{"formula": "orthorhombic SrCr2O4", "sg": "Pnma, no. 62", "xc": "hybrid DFT (HSE06)", "computed least direct gap [eV]": 4.50}
{"formula": "cubic NiInCr4S8", "sg": "F-43m, no. 216", "xc": "DFT (r2SCAN)", "density [g/cm³]": 4.18, "energy above competing phases [meV/atom]": -26, "cohesive energy [eV/atom]": 4.13}